First-principles data

We ran PBEsol on HfSi5N8 (space group I-4) (-1.6% uniaxial strain along [001]) and found that its average transverse strain is 0.542 %.
When MgZn3O4 (space group P-4m2) (+4.5% uniaxial strain along [110]) is calculated with PBEsol, the average transverse strain is -1.915 %.